DFT results

pristine (010) facet of Pnma NiSi (smallest lattice constant b), surface Ni atom (bonded to 4 Si, and to I of the adsorbate; 0.2 Å above the adsorbate-free surface's top heavy atom; one of 2 alike) beside reacted HfI4 (split into HfI2 (on Ni and Si), I (on Ni) and I (on Si)), at a coverage of 0.89/nm² | PBEsol ΔSCF on r²SCAN+rVV10 geometries (remark: its lab check passed, but had no case like this; the thin slab distorts; the surface is metastable, as it has a lower form; its calibration, in a metal, may not carry over; other products may be lower) | Ni 2p3/2 binding energy (referenced to the Fermi level, calibrated to one measured line) 852.86 eV